We ran r2SCAN meta-GGA on Sc5Pt2 [Ibam] and found that its interband contribution to ε2 at 3 eV is 9.9 and its interband contribution to ε2 at 5 eV is 11.

When Tl2Na2OBr2 [I4/mmm] is calculated with r2SCAN+rVV10, the cell volume per atom is 26.0 A^3/atom.

When CoAgKBr4 [I-4] is calculated with r2SCAN+U+rVV10 shifted to the HSE06 gap, the refractive index n (λ → ∞) is 1.79, the high-frequency dielectric constant is 3.22, the n(589 nm) is 1.84, the optical anisotropy Δn in the long-wavelength limit is 0.099, the birefringence at a wavelength of 589 nm is 0.111 and the Abbe coefficient is 25.

When spinel magnesium thioaluminate is calculated with r2SCAN meta-GGA, the ⟨V_Bader⟩(Mg) is 6.3 Å3, the ⟨V_Bader⟩(Al) is 4.7 Å3 and the ⟨V_Bader⟩(S) is 29.1 Å3.

We ran r2SCAN meta-GGA on Ga3Ag3Mg [R-3] and found that its Ag 4d partial density of states at the Fermi level per eV per Ag atom is 0.046, its Ga 4s partial density of states at the Fermi level per eV per Ga atom is 0.047 and its Ga 4p partial density of states at the Fermi level per eV per Ga atom is 0.33.

We ran r2SCAN+U on NiCuFrF6 [Imma] and found that its zz component of the Ni electric-field-gradient tensor in its principal axis system is -1.85 ×10²¹ V/m², its ηQ(Ni) is 0.42, its modulus of the nickel nuclear quadrupole coupling e²Qq/h is 7.25 MHz and its maximum nickel nuclear quadrupole resonance (NQR) frequency is 3.73 MHz.

When MgInSnBi [P4mm] is calculated with r2SCAN+rVV10, the N(EF) with SOC is 0.39 per eV per atom.

When VCuAgO4 [Pnma] is calculated with HSE06 hybrid DFT, the calculated bandgap is 2.98 eV.